Simulation summary

At the GGA-PBEsol level, Al2Au2MgNiZr3 (space group #38) shows a ΔEf of -0.6 eV atom⁻¹. At the HSE level, BeCu2GeSSe3 (space group #8) shows a ΔEf of -0.5 eV atom⁻¹.